We ran MACE-MPA-0 (machine-learned potential) on C1 N3 V2 Zr2 [Cmmm] and found that its ΔH_f is -1.15 eV atom⁻¹. We ran DFT (r2SCAN) on RbPbP [P63mc] (on the lattice of RbPbAs) and found that its orientationally averaged effective hole mass (harmonic average) is 0.534 m_0. When La1 Lu1 P2 [P4/mmm] (67% unlike-species pairs, P2/m ordering) is calculated with DFT-PBEsol, the volume is 23.7 Å^3/atom. When lanthanum monogermanide [P63/mmc] (relaxed from the NiAs structure type) is calculated with DFT-PBEsol, the mean density of states in a window of roughly ±0.2 eV centred on E_F is 1.171 states/eV per atom and the E − E(Cmcm) is 432.0 meV per atom.